| Crystal | Space group | Functional | Result |
|---|---|---|---|
| Bi1 Sb1 Te3 | R3m, no. 160 | derived from perturbation theory for the dielectric response (r²SCAN) | greatest of the three principal refractive indices 5.81; ⟨Z*⟩(Sb) 6.66 e |
| Ge1 In2 S1 | I-42d, no. 122 | derived from perturbation theory for the dielectric response (r²SCAN) | greatest of the three principal refractive indices 3.61; ⟨Z*⟩(In) 2.40 e |
| orthorhombic Y2TiO5 | Pnma | derived from perturbation theory for the dielectric response (r²SCAN) | greatest of the three principal refractive indices 2.05; maximum principal-axis Born charge Z* for Ti 5.19 e |
| NaBiTe2 | I41/amd | derived from perturbation theory for the dielectric response (r²SCAN) | greatest of the three principal refractive indices 6.64; ⟨Z*⟩(Bi) 10.15 e |
| Bi3 Sb1 Te6 | R3m, no. 160 | derived from perturbation theory for the dielectric response (r²SCAN) | greatest of the three principal refractive indices 5.48; ⟨Z*⟩(Bi) 6.05 e |
| In1 Se3 Si1 | R-3, no. 148 | derived from perturbation theory for the dielectric response (r²SCAN) | greatest of the three principal refractive indices 2.94; ⟨Z*⟩(In) 3.43 e |
| ordered Sn0.125Ge0.875Te | R3m, no. 160 | derived from perturbation theory for the dielectric response (r²SCAN) | greatest of the three principal refractive indices 6.24; ⟨Z*⟩(Sn) 5.52 e |
| Ag1 In1 S1 Se1 | I2_12_12_1, no. 24 | derived from perturbation theory for the dielectric response (r²SCAN) | greatest of the three principal refractive indices 2.73; ⟨Z*⟩(In) 2.88 e |
| Bi2 Sr1 Te4 | R-3m, no. 166 | derived from perturbation theory for the dielectric response (r²SCAN) | greatest of the three principal refractive indices 3.91; ⟨Z*⟩(Bi) 4.82 e |
| In1 S3 Si1 | P-31m, no. 162 | derived from perturbation theory for the dielectric response (r²SCAN) | greatest of the three principal refractive indices 2.65; ⟨Z*⟩(In) 3.30 e |
| Cd1 In2 Se4 | I-42m, no. 121 | derived from perturbation theory for the dielectric response (r²SCAN) | greatest of the three principal refractive indices 2.62; ⟨Z*⟩(In) 2.80 e |